r2SCAN predicts that La₂YInO₆ (P2₁/c) (at 300 K) has a 50% quantile of the κL-weighted phonon frequency distribution for a 100 nm grain size of 63 cm-1 and a 90% quantile of the κL-weighted phonon frequency distribution for a 100 nm grain size of 240 cm-1.